First-principles data

r2SCAN+rVV10 run on non-crystalline Si₁₃Se₈₇ (remark: a learned potential made the glass) finished: harmonic heat capacity at 500 K = 0.335 kJ/(kg K), harmonic heat capacity at 600 K = 0.338 kJ/(kg K)
DFT-r2SCAN run on a-Ni₆₄Si₃₆ (remark: a learned potential made the glass; some cells are partly ordered; this method failed its lab check) finished: total thermal conductivity κ at room temperature = 5.27 W/(m K), ke (T = 300 K) = 4.47 W/(m K), lattice thermal conductivity κL at room temperature = 0.80 W/(m K)
r2SCAN+rVV10 run on non-crystalline (Ta₂O₅)₀.₆₁₃(TiO₂)₀.₂₂₆(SiO₂)₀.₁₆₁ (remark: a learned potential made the glass) finished: mean Born charge of O = -2.46 e, mean Born charge of Si = 4.06 e, mean Born charge of Ta = 6.25 e, mean Born charge of Ti = 4.91 e
DFT-HSE06 run on non-crystalline Hf₁₈.₁₈Si₁₈.₁₈N₁₈.₁₈O₄₅.₄₅ (at.%), silicon-site gallium (GaSi), site-averaged (remark: this method missed its lab check in oxides; a learned potential made the glass; only 3 of 6 sites gave a value) finished: E_vert(0→-1) referenced to the valence band maximum = 1.96 eV, energy separation from the vertical 0 → -1 level up to the conduction band edge = 2.40 eV, E_vert(-3→-2) referenced to the valence band maximum = 1.38 eV, energy separation from the vertical -3 → -2 level up to the conduction band edge = 3.13 eV